First-principles data

SnInSb2 (space group Cmmm, orthorhombic) | PET-MAD-S 1.6 (machine-learned potential) | E_form: 0.04 eV atom⁻¹
ZrSnSe3Te (space group P3m1, trigonal) | LDA | E_form: -0.74 eV atom⁻¹
CdZnSSe (space group Pm) | r2SCAN+D3(BJ) | E_form: -0.83 eV atom⁻¹
Al2NbTi (space group P4/mmm, tetragonal) | LAK | E_form: -0.46 eV atom⁻¹